- SrYScTe4 (Pnma, orthorhombic): r²SCAN ρ 5.28 g/cm^3, E_compound − E_competing phases 4 meV atom⁻¹, cohesive energy Ec 4.42 eV per atom
- Nd3AgSiSe7 (P63, hexagonal): r²SCAN ρ 6.17 g/cm^3, E_compound − E_competing phases -37 meV atom⁻¹
- TiSn3O8 (Immm, orthorhombic): r²SCAN ρ 6.30 g/cm^3, E_compound − E_competing phases 28 meV atom⁻¹, cohesive energy Ec 5.31 eV per atom
- Li5Ba3Cd2 (P4/mbm, tetragonal): r²SCAN ρ 3.32 g/cm^3, E_compound − E_competing phases 22 meV atom⁻¹, cohesive energy Ec 1.75 eV per atom, total DOS at the Fermi energy 0.86 per eV per atom
- Mg3Fe4V6O24 (P1, triclinic): r2SCAN+U ρ 3.53 g/cm^3
- La2N (R-3m, rhombohedral): DFT-LDA ρ 6.57 g/cm^3, E_compound − E_competing phases 26 meV atom⁻¹, total DOS at the Fermi energy 1.00 per eV per atom
- barium squarate (I4/mcm, tetragonal): r²SCAN ρ 3.29 g/cm^3, E_compound − E_competing phases 320 meV atom⁻¹, cohesive energy Ec 6.14 eV per atom
- RaCu(PO4)F (P212121, orthorhombic): r2SCAN+U ρ 6.16 g/cm^3, E_compound − E_competing phases -31 meV atom⁻¹
- CaPtTeO6 (P312, trigonal): r²SCAN ρ 6.47 g/cm^3, E_compound − E_competing phases -53 meV atom⁻¹, cohesive energy Ec 4.58 eV per atom
- CaBi2Te4 (R-3m, rhombohedral): r2SCAN+rVV10 ρ 6.65 g/cm^3, E_compound − E_competing phases 24 meV atom⁻¹, cohesive energy Ec 3.17 eV per atom
- Ca2BN (Pnma): r²SCAN ρ 2.44 g/cm^3, E_compound − E_competing phases 181 meV atom⁻¹, cohesive energy Ec 4.44 eV per atom, total DOS at the Fermi energy 0.35 per eV per atom
- Zr2Co6B (Fm-3m, cubic): r²SCAN ρ 8.54 g/cm^3, E_compound − E_competing phases 87 meV atom⁻¹, cohesive energy Ec 5.35 eV per atom, total DOS at the Fermi energy 0.36 per eV per atom